Calculated properties

## orthoferrite samarium ferrite (space group Pnma), at a temperature of 600 K
r2SCAN+U results
lattice thermal conductivity (a): 2.9 W/(m K)
lattice thermal conductivity (b): 3.4 W/(m K)
lattice thermal conductivity (c): 3.3 W/(m K)

## RbBS3 (space group P21/c)
r2SCAN results
highest polar longitudinal frequency: 751 cm-1

## HfSe3 (space group P21/m)
r2SCAN and r2SCAN+rVV10 results
electronic permittivity: 9.28
ionic permittivity: 3.31
refractive index: 3.05
birefringence: 0.987
reflectance below the gap: 0.256
electronic polarisability: 16.5 Å³ per formula unit

## zinc-blende GaN (space group F-43m)
r2SCAN results
energy of formation: -0.65 eV per atom
measured: GaN (P63mc): formation enthalpy = -160 kJ/mol